First-principles data

Task: estimate the DFT (PBEsol) result for the D03 GaFe3(110) surface (Fm-3m) (t_film = 8.0 Å).
Answer: average nearest-neighbor distance ⟨dNN⟩ 2.430 Å, geometric slab thickness excluding atomic radii 6.649 Å and smallest interatomic separation 2.387 Å

Q: What does DFT (LDA) give for a (001)-cut slab of titanium disilicide (TiSi2) (thickness of about 8 Å, with substitution of the outermost Ti by V)?
A: The average nearest-neighbor distance ⟨dNN⟩ is 2.441 Å, the geometric thickness (center to center of the outermost atoms) is 6.402 Å and the dNN between a substituted site and the rest of the film is 2.389 Å.